crystal & space group & system & theory & remark & result \\
\hline
Gd1 Ge2 Ni2 & I4/mmm, tetragonal & (001) face, slab: large & RPBE & - & adsorption energy of O by RPBE -1.186 eV \\
Y2AgHg & Fm-3m & (110) surface & RPBE & - & adsorption energy of O by RPBE -2.648 eV \\
ErMnSi & Pnma & (101) surface & RPBE & - & adsorption energy of O by RPBE -2.61 eV \\
Bi$_2$La$_4$Te & I$\bar{4}$2d & - & RPBE & −3.31 eV on another face & adsorption energy of O by RPBE -3.038 eV \\
(111) fcc Ir surface & - & - & RPBE & - & adsorption energy of O by RPBE 0.93 eV; adsorption energy of CO by RPBE -1.72 eV; adsorption energy of O less that of CO by RPBE 2.64 eV \\
Pd$_5$Tb$_2$Ge$_2$ & C2/m & slab: large & RPBE & −1.71 eV on another face & adsorption energy of O by RPBE -1.15 eV \\
(112) FeCu$_3$S$_4$ surface & I$\bar{4}$2m & - & RPBE & - & adsorption energy of O by RPBE 1.63 eV; adsorption energy of OH by RPBE 0.38 eV; adsorption energy of O less that of OH by RPBE 1.25 eV \\
Sc$_4$Sb$_3$Te & Cmmm & - & RPBE & - & adsorption energy of O by RPBE -0.03 eV; adsorption energy of CO by RPBE -0.62 eV; adsorption energy of O less that of CO by RPBE 0.58 eV \\
(10$\bar{1}$4) SnSb$_3$ surface & R$\bar{3}$m & - & RPBE & relaxed again to a volume 9% larger than its try's & adsorption energy of O by RPBE 0.93 eV \\
Pd7Te & Fm-3m & (111) surface & RPBE & - & adsorption energy of O by RPBE 1.614 eV; adsorption energy of OOH by RPBE 4.04 eV; adsorption energy of O less that of OOH by RPBE -2.43 eV \\
BiPtTe & P213 & (100) surface & RPBE & - & adsorption energy of O by RPBE 1.73 eV; adsorption energy of CO by RPBE -0.56 eV; adsorption energy of O less that of CO by RPBE 2.288 eV \\
(10$\bar{1}$) Cu$_3$PbO$_6$ surface & C2/m & - & RPBE & relaxed again to a c axis 14% longer than its try's & adsorption energy of O by RPBE 3.18 eV \\
(112) Pt$_5$YAs surface & P4/mmm & slab: large & RPBE & - & adsorption energy of O by RPBE 0.65 eV \\
(211) Cr3Si-type Nb$_3$Si surface & - & - & RPBE & - & adsorption energy of O by RPBE -2.518 eV \\
(0001) Bi$_2$AgTe$_4$ surface & R$\bar{3}$m & - & RPBE & - & adsorption energy of O by RPBE 2.00 eV \\
(103) Au$_5$Ta surface & P4/mmm & slab: large & RPBE & - & adsorption energy of O by RPBE -1.151 eV \\